1. F2Na2O5Ta2 (space group I41md): G0W0 with the Bethe-Salpeter equation (from r2SCAN) (remark: estimated for the indirect exciton, with the direct one at 5.09 eV) calculated optical energy gap from BSE on top of G0W0 4.95 eV
2. sodium strontium tin selenide Na2SrSnSe4 (space group Fmm2): G0W0 with the Bethe-Salpeter equation (from r2SCAN) (remark: estimated for the indirect exciton, with the direct one at 3.04 eV) calculated optical energy gap from BSE on top of G0W0 2.69 eV